Compound & Space group & System & Theory & Remark & Result \\
\hline
ordered NiSe1.5S0.5 & #12 & C2/m atomic arrangement with 33% mixed pairs & BEEF-vdW & doubtful: it includes the strain energy of another functional's geometry & formation energy from the elements -0.21 eV atom⁻¹ \\
RbCs5As2 & P3m1 & - & DFT-PBEsol & - & V/N 45.8 Å³/atom \\
CuNbO3 & #14 & +1.6% biaxial strain parallel to (100) & DFT-PBEsol & - & strong-absorption onset (α = 10 μm⁻¹) 1.474 eV; index of refraction at 589 nm 3.224; index of refraction at 193 nm 1.905; extinction coefficient k at 193 nm 1.483 \\
As7BiTe12 & #6 & - & N12 & doubtful: it includes the strain energy of another functional's geometry & formation energy from the elements 0.00 eV atom⁻¹ \\
C2Mn3Zn & #194 & non-spin-polarized & AM05 & - & density of states N(E) averaged over approximately E_F ± 0.4 eV 1.165 states/eV per atom \\
AuCaCuLa & #216 & - & DFT (r2SCAN) & - & elastic stiffness constant C44 23.81 GPa; ν_VRH 0.333; polycrystalline P-wave velocity 3.513 km/s; transverse acoustic velocity v_T in polycrystalline form 1.760 km/s; Debye temperature (elastic) 203.0 K \\
Al5CoNbTi3 & #99 & - & DFT (r2SCAN) & - & density of states N(E) averaged over approximately E_F ± 0.2 eV 0.683 states/eV per atom \\
Bi2Sb6Sn3 & #160 & - & DFT-PBEsol & - & V/N 29.8 Å³/atom \\